First-principles data

rhombohedral Mg₆In₁₂Sn intermetallic in R3̄m was studied in r²SCAN, where its states at the Fermi level per eV per atom of its element (In 5s) equals 0.13, its states at the Fermi level per eV per atom of its element (In 5p) equals 0.42, its states at the Fermi level per eV per atom of its element (Sn 5s) equals 0.091 and its states at the Fermi level per eV per atom of its element (Sn 5p) equals 0.43.

Within r²SCAN, monoclinic Y₃Pd₂Sn₄ intermetallic in C2/m is found to have a states at the Fermi level per eV per atom of its element (Y 4d) of 0.87, a states at the Fermi level per eV per atom of its element (Pd 4d) of 0.32, a states at the Fermi level per eV per atom of its element (Sn 5s) of 0.036 and a states at the Fermi level per eV per atom of its element (Sn 5p) of 0.37.